| Crystal | Space group | Case | Method | Remark | Formation energy [eV] |
|---|---|---|---|---|---|
| GaZn2AgO4 | I-42m, #121 | point defect V_Ag^{0}, 32-atom supercell, elemental reference states | vdW-DF-C09 | doubtful: it includes the strain energy of another functional's geometry | 1.22 |
| CsICl6 | R-3m, #166 | point defect V_I^{0}, 32-atom supercell, elemental reference states | r2SCAN | doubtful: the cell's symmetry or starting geometry may have kept it from a lower structure | 5.22 |
| Pt3Nb2S6Se4 | P3m1, #156 | point defect V_S^{0} (site 3 of 6), 45-atom supercell, elemental reference states | HSE06+D3(BJ) | doubtful: it includes the strain energy of another functional's geometry | 2.62 |
| Zr3Mo3N4 | R32 | neutral N interstitial, 40-atom cell, from the pure elements | PBEsol | - | -0.92 |
| SnPtGe | F-43m | neutral Ge vacancy, 24-atom cell, from the pure elements | MS-B86bl | doubtful: it includes the strain energy of another functional's geometry | 0.58 |
| ZnNiAs | P4/nmm, #129 | point defect Zn_Ni^{0}, 24-atom supercell, elemental reference states | PBEsol | - | 1.01 |
| MgYAgCu | F-43m | neutral Ag vacancy, 32-atom cell, from the pure elements | PET-OMat-S (machine-learned potential) | - | 0.72 |
| Ga7InTe2Se6 | P1, #1 | point defect Se_Te^{0} (next to 1 Ga and 2 In), 32-atom supercell, elemental reference states | MS1 | doubtful: it includes the strain energy of another functional's geometry | -0.61 |
| GaIn4PSb4 | Cm, #8 | point defect V_Sb^{0} (site 1 of 4), 30-atom supercell, elemental reference states | HSE06 | doubtful: it includes the strain energy of another functional's geometry | 2.85 |
| ZrHfCS | R3m, #160 | point defect V_S^{0}, 28-atom supercell, elemental reference states | HSE06 | doubtful: it includes the strain energy of another functional's geometry | 4.56 |
| GaSnCsF6 | P1, #1 | point defect Ga_i^{0}, 27-atom supercell, elemental reference states | HSE06 | doubtful: it includes the strain energy of another functional's geometry | 2.07 |
| Sn2RbCsO3 | R-3m, #166 | point defect V_Rb^{0}, 28-atom supercell, elemental reference states | PBEsol | - | 2.57 |
| BiGaCsH | P3m1, #156 | point defect H_i^{0}, 36-atom supercell, elemental reference states | TM | doubtful: it includes the strain energy of another functional's geometry | 0.55 |
| Ca3Sr5Si4 | Pm, #6 | point defect V_Si^{0} (site 1 of 4), 24-atom supercell, elemental reference states | rev-vdW-DF2 | doubtful: it includes the strain energy of another functional's geometry | 2.49 |
| Ga4InN5 | Cm, #8 | point defect V_N^{0} (site 4 of 5), 30-atom supercell, elemental reference states | SOGGA | doubtful: it includes the strain energy of another functional's geometry | 2.43 |
| Au4LaBa3 | P4/mmm, #123 | point defect Au_La^{0}, 32-atom supercell, elemental reference states | PBEsol+D3(BJ) | doubtful: it includes the strain energy of another functional's geometry | 2.12 |
| Y8Ge5S | I-4, #82 | point defect V_Ge^{0} (site 2 of 2), 28-atom supercell, elemental reference states | PBEsol | - | 3.06 |
| SrAs2S4 | P1, #1 | point defect Cu_i^{0}, 35-atom supercell, elemental reference states | HSE06 | doubtful: it includes the strain energy of another functional's geometry | 0.39 |
| Ni4PtCo4 | I4/mmm, #139 | point defect V_Ni^{0}, 27-atom supercell, elemental reference states | r²SCAN+rVV10 | doubtful: it includes the strain energy of another functional's geometry | 1.79 |
| Rh2Pt2Ca3Ge4 | Immm, #71 | point defect V_Pt^{0}, 33-atom supercell, elemental reference states | r²SCAN+D3(BJ)-ATM | doubtful: it includes the strain energy of another functional's geometry | 2.12 |
| GaNi2Ca | P6_3/mmc, #194 | point defect Ni_Ga^{0}, 32-atom supercell, elemental reference states | SCAN+rVV10 | doubtful: it includes the strain energy of another functional's geometry | 1.56 |
| Ti2TaSi3 | P2/m, #10 | point defect V_Ta^{0}, 36-atom supercell, elemental reference states | r²SCAN+SOC | doubtful: it includes the strain energy of another functional's geometry | 1.71 |
| AuPd2La5 | I4/mcm, #140 | point defect V_La^{0} (12-fold site), 32-atom supercell, elemental reference states | r²SCAN+SOC | doubtful: it includes the strain energy of another functional's geometry | 1.28 |
| PtPd2Ag3 | P-3m1 | neutral Pt-on-Ag antisite, 36-atom cell, from the pure elements | HSE06 | doubtful: it includes the strain energy of another functional's geometry | 0.21 |
| PdLi2TeO6 | R3, #146 | point defect Te_i^{0}, 40-atom supercell, elemental reference states | r2SCAN | - | 2.07 |
| AlGa5N2As4 | P3m1, #156 | point defect Ga_As^{0} (site 3 of 4), 48-atom supercell, elemental reference states | r²SCAN-L | doubtful: it includes the strain energy of another functional's geometry | 1.27 |
| GeSi2 | I4_1/amd, #141 | point defect H_i^{0}, Ge-rich limit, 30-atom supercell | r2SCAN | - | 1.71 |
| CuRu2O6 | P4_2/mnm, #136 | point defect V_Cu^{0}, 36-atom supercell, elemental reference states | PET-OMAD-S (machine-learned potential) | - | 1.93 |
| AlCo2Mn | P4/mmm, #123 | point defect Co_Al^{0}, 32-atom supercell, elemental reference states | r²SCAN+rVV10 | doubtful: it includes the strain energy of another functional's geometry | 0.87 |
| SrPbSn2O6 | Imm2 | neutral Sn vacancy, 30-atom cell, from the pure elements | SevenNet-0 (machine-learned potential) | - | 6.13 |
| Al5Ag4Ca2 | Fmmm, #69 | point defect V_Ca^{0}, 33-atom supercell, elemental reference states | vdW-DF2 | doubtful: it includes the strain energy of another functional's geometry | 1.90 |
| Cu2Sc3CsTe6 | C2/m, #12 | point defect V_Cu^{0}, 36-atom supercell, elemental reference states | LDA | doubtful: it includes the strain energy of another functional's geometry | 0.32 |